According to r²SCAN, Mg₂NiIn₂ [Ibam] has a unscreened plasma energy of free electrons of 5.65 eV, a least unscreened plasma energy over polarisations of 4.75 eV, a lowest plasmon of 11.88 eV, a plasmonic quality −ε1/ε2 at 633 nm of 0.56, a sunlight absorbed by an opaque piece of 26 % and a daylight through a 10 nm film of 23 %.
According to r²SCAN, InSn₃ [P-6m2] has a unscreened plasma energy of free electrons of 9.34 eV, a least unscreened plasma energy over polarisations of 8.80 eV, a lowest plasmon of 12.77 eV, a plasmonic quality −ε1/ε2 at 633 nm of 2.5, a sunlight absorbed by an opaque piece of 11 % and a daylight through a 10 nm film of 12 %.
According to r²SCAN, SrPt₂SnSb [P2₁/m] has a unscreened plasma energy of free electrons of 4.09 eV, a least unscreened plasma energy over polarisations of 2.39 eV, a lowest plasmon of 12.12 eV, a plasmonic quality −ε1/ε2 at 633 nm of 0.53, a sunlight absorbed by an opaque piece of 40 % and a daylight through a 10 nm film of 35 %.
At the r²SCAN level, WPd4Pt [P2/m] shows a unscreened plasma energy of free electrons of 5.08 eV, a least unscreened plasma energy over polarisations of 3.16 eV, a plasmonic quality −ε1/ε2 at 633 nm of 0.31, a sunlight absorbed by an opaque piece of 29 %, a daylight through a 10 nm film of 14 % and a width of hyperbolic range of 0.00 eV.